Calculated properties

We ran HSE06 on Sc on Si's site next to interstitial F in 4H-SiC (P63mc) (4H polytype, charge -1, spin 1/2, on the quasi-cubic site of Si, about C1 symmetry, nucleus: Si with 1 F at 1.88 Å and 4 C at 1.89 to 1.97 Å, 1.92 Å from the atom with the most spin) (remark: this charge is never the stable one; the isotropic part lacks core polarization) and found that its ²⁹Si a<sub>iso</sub> is 27.6 MHz and its silicon-29 dipolar hyperfine coupling constant (A∥ − A<sub>iso</sub>)/2 is -0.69 MHz.